Crystal & Symmetry & System & Theory & Remark & Result \\
\hline
reaction MoH2Cp2* + H* → MoHCp2* + H2* on Mo(111) & - & - & optB88-vdW//rev-vdW-DF2 & this method puts whole depositions too far uphill; an adsorbate's ring lies on the surface, and has nearly left its metal & reaction energy with each species adsorbed separately 0.81 eV \\
amorphous gallium-zinc oxide (2:1 Ga:Zn) & - & O atom (bonded to 1 Ga and 2 Zn; 3.77 Å from the defect) at interstitial H (charge -1; as a hydroxyl; nearest metals Ga at 2.2 Å, Ga at 2.2 Å, Zn at 2.4 Å, Ga at 2.9 Å and Ga at 3.1 Å) & HSE06 on r2SCAN geometries & such values missed their lab check; a learned potential made the glass; metals trap two of the electrons & NQCC C_Q for ¹⁷O 4.83 MHz \\
non-crystalline In–Ga–Zn oxide with [In]:[Ga]:[Zn] = 1:2:1 & - & O atom (bonded to 1 In, 1 Ga and 2 Zn; 2.73 Å from the defect) at an O vacancy with one H 3.9 Å away (charge -1; as H on metal; the missing O was bonded to 1 In, 2 Ga and 1 Zn; the metals nearest to the vacant site are Ga at 1.8 Å, In at 2.0 Å, In at 2.2 Å, Zn at 2.5 Å and In at 3.2 Å) & r²SCAN & not checked against measurements; a learned potential made the glass; the structure isn't a minimum in HSE06; metals trap two of the electrons, and in HSE06 such forms are almost never as stable as charge +1; without the cell's charged background, about 0.2 eV higher per unit of positive charge; with the core hole its sign may differ & initial-state O 1s core-level shift (CLS) from the mean O binding energy in the defect-free film -0.23 eV; initial-state chemical shift of the O 1s XPS binding energy from the same atom's defect-free value -0.33 eV \\
Cd-substituted perovskite SrHfO$_3$ (1 Cd on Sr sites per 8 formula units) & - & P$\bar{4}$m2 symmetry, under stress-free conditions & r2SCAN+rVV10 & not checked against measurements & maximum displacement of oxygen atoms from their ideal sites 0.58 Å \\
wurtzite gallium nitride & P6$_3$mc & zinc dopant on a gallium site paired with a beryllium dopant on a gallium site, charge -1, spin 1/2, about C1 symmetry, nucleus: Ga with 4 N at 1.95 to 1.97 Å, 4.59 Å from the atom with the most spin & HSE & the sign means little, as η is near 1 & nuclear quadrupole coupling constant (NQCC) of gallium-69 6.07 MHz; quadrupolar asymmetry parameter η$_Q$ 0.98 \\
C & Fd-3m & Gd on C's site, charge -1 & HSE06 (partly with r2SCAN force constants) + T-matrix & not checked against measurements; from a small supercell, whose images affect the defect strongly & f$_{res}$,min from the phonon scattering phase shifts, sharp or broad resonance 3.2 THz \\
MoCl$_2$ on Si-precovered (17.7 nm⁻²), Si-terminated Mo$_3$Si(110) & - & supercell area of 1.35 nm² & rev-vdW-DF2 & this method missed its lab check on clean surfaces; the surface itself rearranges; an adsorbed state may be short-lived; the search may have missed a lower arrangement of the layer & formation energy E$_f$ with respect to solid molybdenum and gaseous HCl and H$_2$ -2.10 eV; adsorption energy difference from the bare surface (positive if weaker) -0.03 eV \\
Al(111) (clean) & - & band of the C-C stretch of CH bonded to two C (mixed with the bend of CH bonded to two C; the highest in wavenumber of 4 such; one mode per cell) at the reacting site after the step RuCp2 → Ru(C5H5)* + C5H5*, 1.1 nm² surface cell & r2SCAN+rVV10 & such values missed their lab check in r2SCAN+rVV10; the product may have lower forms & harmonic normal-mode frequency 1469 cm-1; harmonic wavenumber ν̃ of the deuterated analogue (D instead of H) 1389 cm-1 \\
Ir(111), with a quarter layer of O in fcc hollows (2×2) & - & surface Ir atom (bonded to O and 9 Ir, and to Cl of the adsorbate; 1.2 Å below the adsorbate-free surface's top heavy atom) beside reacted MoOCl4 (split into Cl3MoO (on Ir and O) and Cl (on Ir)), coverage 0.98 per nm² & r2SCAN+rVV10 & other products may be lower & d(Ir–O) 2.05 Å; Ir-Ir bond length (min) 2.64 Å; length of the longest iridium–iridium bond 2.87 Å; Ir–Cl(ads) bond length 2.54 Å \\
polar orthorhombic (Pca21) Hf0.5Zr0.5O2 with Sr on 6.25% of the cation sites and compensating vacancies on 3.12% of the O sites & - & (111) film at +2% biaxial strain, one quasi-random Hf15Zr15Sr2O62 cell, uniform polarization reversal with oxygen crossing the cation planes, through Pbcm & LDA & not checked against measurements & ΔE$_{sw}$ (switching barrier) 141.0 meV per formula unit; energy difference between the reversed and initial states at fixed dopant positions 0.8 meV per formula unit; P$_s$ = ΔP/2 along the c axis 66.1 μC/cm2 \\
reaction Pt(acac)2(g) + 6 N2H4(g) → Pt(s) + 6 HCN(g) + 4 CO(g) + 7 H2(g) + 6 NH3(g) & - & acac: acetylacetonate & RPBE//rev-vdW-DF2 & this method missed its lab check, putting depositions too far uphill & reaction energy without zero-point or thermal corrections 4.24 eV; reaction free energy at 200 °C with each gas at 1 bar -9.31 eV; reaction free energy at 300 °C with each gas at 1 bar -11.62 eV; reaction free energy at 400 °C with each gas at 1 bar -13.94 eV \\
the reaction Si3H8* → SiH3SiH2* + SiH3* on Si-terminated PtSi(011) (axes b < a < c) precovered with 6.3 Cl per nm² & - & 1.58 nm² cell & r2SCAN+rVV10//rev-vdW-DF2 & the same calculation in rev-vdW-DF2 missed its lab check on clean surfaces' barriers; the surface itself rearranges & reverse barrier referenced to the products adsorbed separately 2.11 eV \\